Calculated properties

We ran r2SCAN+rVV10 on monoclinic Ge3BiGaTe6 [Cm] and found that its mean density of states in a window of roughly ±0.4 eV centred on E_F is 0.299 states/eV per atom.
We ran r2SCAN+D3(BJ) on Zn_{i}^× in monoclinic La6PtZn5 [C2/m] (36-atom cell) and found that its mean density of states in a window of roughly ±0.4 eV centred on E_F is 0.765 states/eV per atom.
When Sn7SiGe8 [Cm] is calculated with HSE06, the mean density of states in a window of roughly ±0.4 eV centred on E_F is 0.076 states/eV per atom.
When a neutral In vacancy (4-fold site) in Ba2ZnIn3Ga4 [P-4m2] (30-atom cell) is calculated with r2SCAN, the mean density of states in a window of roughly ±0.4 eV centred on E_F is 0.351 states/eV per atom.
We ran LDA on Cr_{V} in tetragonal V2MoSi [P4_2/mmc] (1 in 16) (remark: doubtful: the average over energy may be far from the value at the Fermi level itself, and can even change the other way) and found that its mean density of states in a window of roughly ±0.4 eV centred on E_F is 0.733 states/eV per atom.
When monoclinic Y5TiN6 [C2/m] is calculated with HISS+SOC, the mean density of states in a window of roughly ±0.4 eV centred on E_F is 0.132 states/eV per atom.
When orthorhombic Ca2Ag3AlSn4 [C222] is calculated with TM, the mean density of states in a window of roughly ±0.4 eV centred on E_F is 0.227 states/eV per atom.
When V_{Pt}^× (4-fold site) in tetragonal La2MnPt3As4 [P-4m2] (30-atom cell) is calculated with r2SCAN (remark: not the ground state), the mean density of states in a window of roughly ±0.4 eV centred on E_F is 0.368 states/eV per atom, the degree of spin polarisation around E_F is -15.70 %, the net spin magnetisation per cell is 12.39 μ_B and the largest single-site spin moment (m_max) is 3.870 μ_B.
We ran HSEsol on Pt_{Ag} (12-fold site) in tetragonal Ag3Cu4 [I4/mmm] (1 in 15) and found that its mean density of states in a window of roughly ±0.4 eV centred on E_F is 0.225 states/eV per atom.
When monoclinic TaWS3Se [Pm] is calculated with SOGGA, the mean density of states in a window of roughly ±0.4 eV centred on E_F is 0.459 states/eV per atom.
We ran vdW-DF on V_{Sb}^× in filled skutterudite BaOs4Sb12 (34-atom cell) and found that its mean density of states in a window of roughly ±0.4 eV centred on E_F is 0.553 states/eV per atom.
We ran HSEsol on orthorhombic Zr5Ti3N4 [Pmm2] and found that its mean density of states in a window of roughly ±0.4 eV centred on E_F is 0.388 states/eV per atom.